Calculated properties

DFT (r2SCAN) predicts that the point defect Fe_i in zinc blende ZnS has a d_NN(Fe–S) at q = +3 of 2.27 Å, a d_NN(Fe–S) at q = +2 of 2.32 Å, a d_NN(Fe–S) at q = +1 of 2.33 Å and a d_NN(Fe–S) at q = 0 of 2.23 Å.